Compound; Theory; Te-S distance to the leaving ligand in the reactant [Å]; Total Wiberg-Mayer bond order to the leaving ligand; Relaxed force constant of the bond that breaks [N/m]; Bader charge on the leaving ligand in the reactant [e]; Electronic dissociation energy to unrelaxed fragments [kJ/mol]
gas-phase reaction Te(SH)2 → Te(SH) + SH; PBE0-D3(BJ); 2.376; 0.99; 198; -0.28; 238